{"compound": "CH2CHCHCH(ads) → CHCHCHCH(ads) + H(ads) on the Mo(110) surface", "method": "optB88-vdW//rev-vdW-DF2", "remark": "not checked against measurements", "reaction energy (each species adsorbed separately) [eV]": -0.59}
{"compound": "the reaction CH3C(C)CH* → CH3CC* + CH* on Al/Sc-terminated Al3Sc(111)", "method": "RPBE//rev-vdW-DF2", "remark": "not checked against measurements", "reaction energy (each species adsorbed separately) [eV]": 0.92}
{"compound": "CH3CCHCCH(ads) → CH2CCHCCH(ads) + H(ads) on CoAl(110) with mixed Al/Co termination", "method": "optB88-vdW//rev-vdW-DF2", "remark": "not checked against measurements", "reaction energy (each species adsorbed separately) [eV]": -0.22}
{"compound": "AlN(0001) with every outermost Al atom capped, 75% by NH2 and 25% by NH3", "system": "reaction N-H* + Ru(dmpd)2 → N-Ru(dmpd)* + Hdmpd (Ru(dmpd)2 = bis(2,4-dimethylpentadienyl)ruthenium), 1.00 nm² supercell", "method": "r2SCAN+rVV10", "remark": "not checked against measurements; the polar slab has an unscreened field", "reaction energy (from the separated reactants to the adsorbed products) [eV]": 1.58, "reaction energy (from the separated reactants to the separated products) [eV]": 3.11, "reaction energy (from the separated reactants to the separated products, with the surface annealed) [eV]": -0.02, "desorption energy of the gaseous product [eV]": 1.53}
{"compound": "amorphous TiO2 film surface with an areal OH density of 4.1/nm²", "system": "reaction aniline → aniline* (which only swaps a proton with the surface), 1.46 nm² supercell", "method": "rev-vdW-DF2//r2SCAN+rVV10", "remark": "not checked against measurements; one patch of a glass that a learned potential made; other bonds change too; the step only swaps a proton, and leaves the molecule whole", "reaction energy (from the separated reactants to the adsorbed products) [eV]": -1.06}
{"compound": "surface reaction Al(CH3)2Cl2(ads) + TaCl4(ads) → Ta(CH3)Cl4(ads) + Al(CH3)Cl2(ads) on Al-terminated Al3Ta(110)", "method": "r2SCAN+rVV10//rev-vdW-DF2", "remark": "this method puts whole depositions too far uphill; the program warned about an electronic state", "reaction energy (each species adsorbed separately) [eV]": 0.21}
{"compound": "dissociation of adsorbed HCN into adsorbed CN and an adsorbed H atom on Si-terminated PtSi(011) (axes b < a < c)", "method": "optB88-vdW//rev-vdW-DF2", "remark": "not checked against measurements", "reaction energy (each species adsorbed separately) [eV]": -0.45}
{"compound": "otherwise adsorbate-free Si(001)-2×1 at −3.0% in-plane strain", "system": "reaction GeH3* → GeH2* + H* (decomposition of an adsorbed fragment; the group's H moves to a surface Si atom that is two bonds from its site, and its Ge atom bonds to a surface Si atom that is bonded to its site) at the two atoms of one dimer (Si-GeH3 and Si-H), 2.22 nm² surface cell", "method": "r2SCAN+rVV10", "remark": "not checked against measurements; a bare dimer is flat rather than buckled in some state", "reaction energy (to the product, at the best site found) [eV]": -1.09}
{"compound": "a-Si3N4 slab terminated by NH2 (4.3 nm⁻²) and NH (4.3 nm⁻²)", "system": "reaction N-H* + AlMe2(OiPr) → N-AlMe(OiPr)* + CH4 (AlMe2(OiPr) = isopropoxodimethylaluminium), 1.16 nm² supercell", "method": "ωB97M-V//r2SCAN+rVV10", "remark": "not checked against measurements; its edge-sharing tetrahedra may be unusually reactive; one patch of a glass that a learned potential made; the slab has a lower form", "reaction energy (from the separated reactants to the adsorbed products) [eV]": -2.49, "reaction energy (from the separated reactants to the separated products) [eV]": -2.37, "desorption energy of the gaseous product [eV]": 0.12}
{"compound": "bare WC(0001), ending in W", "system": "etch step XeF2(g) → F (on 1 W) + XeF (on 3 W) (XeF2 breaking its Xe-F bond), 0.88 nm² surface cell", "method": "r2SCAN+rVV10", "remark": "not checked against measurements", "reaction energy (from the separated reactants to the product) [eV]": -3.18}
{"compound": "the reaction CH2CNHCH2* → CH2CNHCH* + H* on Co(0001)", "method": "rev-vdW-DF2", "remark": "not checked against measurements", "reaction energy (each species adsorbed separately) [eV]": -0.10}
{"compound": "adsorbed W(CH3)2 + adsorbed H → adsorbed W(CH3) + adsorbed CH4 on Si-terminated tetragonal WSi2(112)", "method": "rev-vdW-DF2", "remark": "this method puts whole depositions too far uphill", "reaction energy (each species adsorbed separately) [eV]": 0.29}
{"compound": "elementary step acac* + CH3OH* -> Hacac* + CH3O* on the Ru(10-15) surface", "system": "Hacac: acetylacetone (enol), acac: acetylacetonate", "method": "RPBE//rev-vdW-DF2", "remark": "not checked against measurements", "reaction energy (each species adsorbed separately) [eV]": -0.10}
{"compound": "pristine W(110)", "system": "reaction Ta(NMe2)5 → Ta(NMe2)4* + NMe2* (Ta(NMe2)5 = pentakis(dimethylamido)tantalum) at a full inhibitor layer of acetylacetone (enol) (bound by Hacac → C5H7O2* + ½ H2; 2.7 per nm²), less one molecule per cell,, 1.48 nm² supercell", "method": "optB88-vdW//r2SCAN+rVV10", "remark": "not checked against measurements; a product has no bond to the surface, and might desorb", "reaction energy (from the separated reactants to the adsorbed products) [eV]": -1.04}
{"compound": "reaction AlH(hfac)* → Al(hfac)* + H* on Ir(111)", "system": "hfac: hexafluoroacetylacetonate", "method": "optB88-vdW//rev-vdW-DF2", "remark": "this method puts whole depositions too far uphill; a bond is so stretched that an adsorbate may be little more than its pieces", "reaction energy (each species adsorbed separately) [eV]": 0.06}
{"compound": "scission of surface-bound CCN into surface-bound CN and a carbon adatom on the Si termination of TaSi2(10-12)", "method": "rev-vdW-DF2", "remark": "not checked against measurements; the surface itself rearranges", "reaction energy (each species adsorbed separately) [eV]": 0.68}
{"compound": "dissociation step *CCHCHCCHCO → *CHCCHCHC + *CO on the (211) facet of Rh", "method": "rev-vdW-DF2", "remark": "not checked against measurements", "reaction energy (each species adsorbed separately) [eV]": -0.82}
{"compound": "the reaction AlCpCl* → Al(Cp)* + Cl* on Al-terminated γ-TiAl(110)", "method": "rev-vdW-DF2", "remark": "this method puts whole depositions too far uphill", "reaction energy (each species adsorbed separately) [eV]": 0.25}
{"compound": "dissociation of TiBr2* into TiBr* and Br* on the Si-terminated TiSi(210) surface (lattice parameters b < c < a)", "method": "RPBE//rev-vdW-DF2", "remark": "this method puts whole depositions too far uphill", "reaction energy (each species adsorbed separately) [eV]": 0.96}
{"compound": "reaction MoF5* + SiH3* → MoF4* + SiH3F* on Si-terminated hexagonal MoSi2(10-11)", "method": "optB88-vdW//rev-vdW-DF2", "remark": "this method puts whole depositions too far uphill; the surface itself rearranges", "reaction energy (each species adsorbed separately) [eV]": -0.02}
{"compound": "reaction Co(EtCp)2* → Co(cyclo[C(CHCH3)CHCHCHCH])(EtCp)* + H* on Si-terminated CoSi2(111)", "method": "RPBE//rev-vdW-DF2", "remark": "this method puts whole depositions too far uphill", "reaction energy (each species adsorbed separately) [eV]": 0.29}
{"compound": "amorphous organosilicate dielectric (SiCOH) averaging 0.33 methyl groups per silicon atom (simulated as Si30C10O55H30)", "system": "reaction Si-O + H2 → Si-H + H-O of one molecule with one Si-O bond, for one representative 1.6 Å Si–O bond, attacked Si coordinated by 4 O, leaving O by 2 Si, Si–O–Si angle 164°", "method": "r2SCAN+rVV10", "remark": "this method missed its lab check on reaction energies; the glass is a bond-switching model", "reaction energy (from the free gas and the empty glass, negative if favourable) [eV]": 1.29}
{"compound": "reaction Al(acac)Cl2* → AlCl2* + acac* on Al-terminated θ-CuAl2(001)", "system": "acac: acetylacetonate", "method": "rev-vdW-DF2", "remark": "this method puts whole depositions too far uphill; an adsorbate has partly split; the surface itself rearranges", "reaction energy (each species adsorbed separately) [eV]": 0.35}
{"compound": "TiN (100), bare", "system": "reaction [C4H9S]* + MoOCl4 → Cl* + [C4H9S]MoOCl3 at a full inhibitor layer of butanethiol (bound by BuSH → C4H9S* + ½ H2; 5.6 per nm²), 1.78 nm² supercell", "method": "optB88-vdW//r2SCAN+rVV10", "remark": "not checked against measurements; other bonds change too; the reference layer relaxed to a lower form", "reaction energy (from the separated reactants to the separated products) [eV]": 1.32}